Calculated properties

We ran r²SCAN on interstitial Mo diffusion in Ti5Si3 in P63/mcm, hexagonal (remark: not checked against measurements; a lower, disordered structure isn't counted) and found that its energy of the true interstitial relative to the lowest-energy configuration, in which it occupies a host site is 0.11 eV.

When an O atom (bonded to 2 In and 1 Ga; 2.68 Å from the defect) at an O vacancy holding two H (charge 0; as two H on metals; the missing O was bonded to 1 In and 2 Ga; nearest metals Ga at 1.8 Å, In at 2.1 Å, Ga at 2.9 Å, Ga at 3.0 Å and Ga at 3.3 Å) in amorphous ternary oxide containing indium and gallium in a mole ratio of 1 to 1 is calculated with r²SCAN (remark: not checked against measurements; a learned potential made the glass; includes a lasting rearrangement of the glass; with the core hole its sign may differ), the initial-state ΔBE(O 1s) vs. the O mean in the defect-free film is -0.36 eV and the initial-state contribution to the O 1s binding energy shift, referenced to the same atom with no defect present is -0.36 eV.

When the reaction Hf(acac)2* + F* + Hacac(g) → Hf(acac)3* + HF(g) at a top Hf atom (originally bonded to 5 F and 1 O) on amorphous HfO2 with 6.7 F/nm² (A = 1.19 nm² per surface cell) is calculated with r2SCAN+rVV10 (remark: not checked against measurements; a state may be metastable; crowded by its periodic images; one patch of a glass that a learned potential made; the surface is metastable, as it has a lower form), the ΔE_rxn for the ligand-uptake step is -0.07 eV.

We ran transition-state theory with Eckart tunneling on ωB97M-V//ωB97X-D3(BJ) on the gas-phase ligand exchange Cu(Me-amd) + SiH3N(CH3)2 → Cu(N(CH3)2) + SiH3N(C(CH3)(NCH3))(CH3) (Me-amd: N,N'-dimethylacetamidinate) (remark: not checked against measurements; in ωB97M-V at 300 °C it's limited by the products' separation, so only an upper bound; overstated, as the saddle lies below the reactants) and found that its log10 of the per-collision reaction probability at 100 °C in the high-pressure limit is -10.7, its log10 of the per-collision reaction probability at 200 °C in the high-pressure limit is -8.5, its log10 of the per-collision reaction probability at 300 °C in the high-pressure limit is -7.1 and its log10 of the per-collision reaction probability at 400 °C in the high-pressure limit is -6.1.

When scission of chemisorbed CH2OH into adsorbed CHOH and adsorbed H on CsCl-type RuSi(110) with Ru/Si termination is calculated with rev-vdW-DF2 (remark: not checked against measurements), the ΔrE for separately adsorbed species is 0.09 eV.

We ran r2SCAN-D4//ωB97X-D3(BJ) on the W(C2H5)Cl5···Zn(C2H5)Cl product complex formed by gas-phase ligand exchange between WCl6 and Zn(C2H5)2 (in the singlet electronic state) (remark: not checked against measurements) and found that its 298 K enthalpy referenced to the isolated reactants is -89.2 kJ/mol.

When an O atom (bonded to 2 In and 1 Zn; 2.57 Å from the defect) at an O vacancy (charge +2; the missing O was bonded to 2 In and 1 Zn; nearest metals In at 2.1 Å, Zn at 2.2 Å, In at 2.3 Å, Zn at 2.9 Å and In at 2.9 Å) in amorphous ternary oxide containing indium and zinc in a mole ratio of 1 to 1 is calculated with r²SCAN (remark: not checked against measurements; a learned potential made the glass; without the cell's charged background, about 0.2 eV higher per unit of positive charge; with the core hole its sign may differ), the initial-state ΔBE(O 1s) vs. the O mean in the defect-free film is 0.10 eV and the initial-state contribution to the O 1s binding energy shift, referenced to the same atom with no defect present is 0.49 eV.

We ran r²SCAN on the fcc Cu(001) junction with an O areal density of 15.6 × 10¹⁸ m⁻² between the two Cu leads (written bottom/top, parallel close-packed rows) (remark: this method missed its lab check; an idealized interface; the parted faces rebuild; it has moments that may be an artifact; a lower structure may exist) and found that its minimum work of separation is 0.92 J m⁻².

We ran r²SCAN on an O atom (bonded to 3 In and 1 Zn; 2.77 Å from the defect) at interstitial H (charge +1; as a hydroxyl; nearest metals In at 2.6 Å, In at 2.8 Å, In at 2.8 Å, In at 3.0 Å and Ga at 3.1 Å) in amorphous In-Ga-Zn oxide (In:Ga:Zn = 2:1:1) (remark: not checked against measurements; a learned potential made the glass; without the cell's charged background, about 0.2 eV higher per unit of positive charge; with the core hole its sign may differ) and found that its initial-state ΔBE(O 1s) vs. the O mean in the defect-free film is -0.14 eV and its initial-state contribution to the O 1s binding energy shift, referenced to the same atom with no defect present is 0.21 eV.

We ran r2SCAN+rVV10 on the reaction Si-C + NH3 → Si-NH2 + H-C of one molecule with one Si-C bond in OSG (SiCOH) with a Si-CH2-Si to Si-O-Si ratio of 1:3 (Si32C16O48H32 cell) (transition state of attack on Si (linked to 2 O, 2 C) with C leaving (linked to 2 H, 2 Si, at 108°/108°/120° to the bond), for one representative linkage of 1.87 Å) (remark: the glass is a bond-switching model) and found that its imaginary-mode wavenumber with the rest of the host held rigid is 1024 cm^-1, its separation between the Si under attack and the departing C is 2.49 angstrom, its distance from the molecule-derived N to the attacked Si site is 1.90 angstrom, its distance between the N of the molecule and the transferred H is 1.15 angstrom and its distance between the leaving-group carbon and the transferring hydrogen is 1.53 angstrom.

We ran rev-vdW-DF2 on an ordered monolayer of the phosphonic acid C8H19O3P (R-PO(OH)2 → RPO3* + H2, R = octyl) on bare TiN(100) surface (4.48 molecules/nm², 2 per cell) and found that its number of gauche defects in the chains is 0 per cell, its mean number of adsorbate–substrate bonds is 2.5 per molecule and its average length of the bonds between the molecule's oxygen and surface titanium is 1.91 angstrom.

When the gas-phase reaction e + RuI(CO)4 → Ru(CO)4 + I⁺ + 2e is calculated with B2GP-PLYP-D3(BJ)//ωB97X-D3(BJ) (remark: not checked against measurements; includes a large, rough spin-orbit shift), the 0 K thermochemical threshold energy is 12.10 eV.

When gaseous Pd(allyl)(NH2)⁻ (doublet, anion of: (allyl)(amido)palladium) is calculated with ωB97X-D3(BJ), the ZPE correction is 2.507 eV.

When the reaction of SiF3(OSiH3) with NH2OH in water to give SiF3(ONH2) and SiH3(OH) (1 M in pure H2O, no dissociation, no explicit solvent waters) is calculated with r2SCAN-D4/SMD//B3LYP-D4 (remark: checked against only a few measurements), the ΔrG(25 °C) is 17.4 kJ/mol.

When the reaction Al(iPr-amd)Cl* → AlCl* + iPr-amd* on Al/Ni-terminated NiAl(110) (iPr-amd: N,N'-diisopropylacetamidinate) is calculated with rev-vdW-DF2 (remark: this method missed its lab check; the saddle has no imaginary mode on a rigid slab; DFT didn't follow the whole path), the Ea from the adsorbed reactant is 1.00 eV.

We ran rev-vdW-DF2 on substitutional Mo on one Al site 1.1 Å below the Al-terminated Al3Ta(110) surface (remark: this method missed its lab check on pure metals) and found that its energy to replace one aluminum atom with molybdenum using the elemental solids as reservoirs is 1.08 eV and its segregation energy relative to the equivalent site 4.0 Å below the surface (negative if this site is favored) is -0.30 eV.

When bond cleavage in Mo(NH)F5* yielding MoNF5* and H* on the Mo/N-terminated (001) facet of β-phase Mo2N is calculated with harmonic transition-state theory on optB88-vdW//rev-vdW-DF2 (remark: the same calculation in rev-vdW-DF2 missed its lab check on barriers), the base-10 logarithm of the forward reaction rate constant in s⁻¹ at 200 °C is 5.9, the base-10 logarithm of the forward reaction rate constant in s⁻¹ at 300 °C is 7.1, the base-10 logarithm of the forward reaction rate constant in s⁻¹ at 400 °C is 7.9 and the base-10 logarithm of the per-site reverse rate constant in s⁻¹ at 300 °C and unit coverages is 1.5.

When Pca2₁ ZrO2 with 3.12% Si on the cation sites (fully relaxed at zero stress, one Zr31SiO64 special quasirandom structure, uniform switching path that exchanges the polar and spacer layers) is calculated with r²SCAN (remark: the same calculation in r2SCAN+rVV10 missed its lab check; real films switch at far lower fields), the intrinsic switching field from the maximum slope of the energy path, forward is 5.9 MV/cm and the backward-switching intrinsic Ec, from the steepest gradient of the energy–polarization path is 5.8 MV/cm.

When one Zn atom on a free-standing pristine SnS2 monolayer with the octahedral 1T structure (adatom at its binding site) is calculated with r2SCAN+rVV10, the Hirshfeld atomic spin moment, Zn is 0.00 μ_B and the spin moment of the whole cell (N↑ − N↓) is 0 μ_B.

When Ca-substituted perovskite SrZrO3 (6 Ca on Sr sites per 8 formula units) (one quasi-random atomic arrangement, lattice vectors frozen at their stress-free values, symmetry P21/m, pseudo-cubic axes a, b, c from shortest to longest, one domain at 0 K) is calculated with LDA (remark: the same calculation in r2SCAN+rVV10 missed its lab check), the average total (electronic + ionic) dielectric constant is 34.5, the total (electronic + ionic) dielectric constant along a is 44.8, the b-axis static dielectric constant is 31.7 and the static relative permittivity along the c axis is 26.9.

When the gas-phase dissociative ionization e⁻ + SiMe2I2 → SiMe2I⁺ + I + 2 e⁻ is calculated with r2SCAN-D4//ωB97X-D3(BJ) (remark: not checked against measurements), the 0 K thermochemical threshold energy is 9.89 eV.

We ran ωB97M-V/C-PCM//B3LYP-D4 with no outer waters on the aqueous equilibrium [Cu(H2O)4]⁺ + HS⁻ ⇌ [Cu(HS)(H2O)] + 3 H2O (ligand, in any protonation state: sulfide) (remark: the same calculation in ωB97M-V/SMD missed its lab check) and found that its log10 K_assoc at T = 25 °C is 15.6.

We ran DD-r2SCAN on Sb_Ga in InGaZnO4 in P2/m, monoclinic (ordered cation arrangement, net magnetization 1 μB (q = +1), 0 μB (q = 0)) (remark: one charge is never the lowest (negative U)) and found that its ε(+/0) − Ev is 3.15 eV and its donor ionization energy (+/0) is 0.94 eV.

We ran r²SCAN on a free-standing 1.33 nm thick (111) film of Ir in Fm-3m (6 atomic layers) (remark: this method missed its lab check on elements' work functions) and found that its work function Φ is 5.53 eV.

We ran r2SCAN-D4//ωB97X-D3(BJ) on the reactant complex of the gas-phase oxidative addition Ru(CO)3 + HCl → RuHCl(CO)3 (singlet) (remark: not checked against measurements) and found that its 298 K enthalpy referenced to the isolated reactants is -73.1 kJ/mol.

We ran r²SCAN on Cl substituting for Ru at the coincidence interface of RuAl(110) with Ta-terminated WC-type TaN(0001) (one solute atom per 1.51 nm², matched at 6:10 surface cells, rotated by 24.7°, TaN strained by 1.6% and -0.5%) (remark: this method missed its lab check; an idealized interface, with no sites tried inside the TaN; the host has moments that may be an artifact; the conductor would break within itself first) and found that its Rice-Wang embrittlement energy per solute atom, signed negative for embrittlers and positive for cohesion enhancers, solute ending up on the TaN fracture surface is -5.39 eV and its change in interfacial work of separation ΔW_sep per area, solute on the TaN side after fracture is -0.57 J m⁻².

We ran ωB97M-V//ωB97X-D3(BJ) on the gas-phase dissociation GaCl(OMe) → Ga(OMe) + Cl (remark: not checked against measurements) and found that its D_0 is 2.08 eV.

We ran HSE06 on r2SCAN+rVV10 geometries on Si-doped monoclinic HfO2 (P21/c) with 3.12% of cation sites doped and uncompensated O vacancies on 1.56% of O sites (unstressed, disorder represented by a single Hf31SiO63 quasirandom cell) (remark: not checked against measurements) and found that its calculated energy band gap (counting any defect levels) is 3.08 eV.

When the gas-phase reaction e + SiFClBrI → SiFClBr + I⁺ + 2e is calculated with B2GP-PLYP-D3(BJ)//ωB97X-D3(BJ) (remark: not checked against measurements), the 0 K thermochemical threshold energy is 13.39 eV.

We ran r2SCAN+rVV10 on anatase TiO2 co-doped with 2 Al and 2 Ta on Ti sites per 8 formula units (lowest-energy config. found, stress σ = 0, s.g. C222) (remark: not checked against measurements) and found that its fraction of O character at the top of the valence band is 0.96 and its Ti weight at the conduction band minimum (CBM) is 0.96.

We ran r²SCAN on Mg_i in ferroelectric LiTaO3 in R3c, rhombohedral and found that its dNN(Mg–O) at q = +1 is 2.02 angstrom.

When Br on O's site in alpha-Al2O3 in R-3c (net spin 2 μB at charge +3 and 1 μB at charge +2) is calculated with r²SCAN (remark: one charge is never the lowest (negative U); the spin is unsure; one charge would lose its carrier to a band; such values missed their lab check), the effective phonon energy ħΩ in charge state +3, along the +3/+2 configuration coordinate is 40 meV, the lattice relaxation energy in charge state +2, starting from the relaxed structure of charge state +3 is 0.98 eV, the dimensionless Huang–Rhys coupling constant S for the defect relaxing in charge state +2 from its charge +3 geometry is 17, the effective phonon energy ħΩ in charge state +2, along the +3/+2 configuration coordinate is 44 meV and the free-to-bound emission linewidth at 0 K (electron capture in charge state +3) is 0.60 eV.